Simulation summary

Compound; Case; Theory; Remark; ¹⁷O Fermi contact term [MHz]; ¹⁷O hyperfine tensor eigenvalue closest to zero [MHz]; Intermediate-magnitude principal component of the oxygen-17 hyperfine interaction [MHz]; Largest-magnitude principal value of the ¹⁷O hyperfine tensor [MHz]
glassy InGaZnO4; "O atom (neighbours Ga at 1.94 Å (which has 5 O), Zn at 2.14 Å (5 O), In at 2.17 Å (5 O), In at 2.49 Å (3 O); 3.24 Å from the defect) at an O vacancy with one H 2.7 Å away (charge 0; as H on metal; the missing O was bonded to 1 In, 1 Ga and 1 Zn; the metals nearest to the vacant site are In at 2.0 Å, Zn at 2.1 Å, Zn at 2.3 Å, Zn at 3.1 Å and In at 3.2 Å)"; r2SCAN; "not checked against measurements; a learned potential made the glass; the structure isn't a minimum in HSE06; it may ionize in a larger cell; this form is never the stable one in HSE06"; -38.7; -32.3; -32.6; -51.3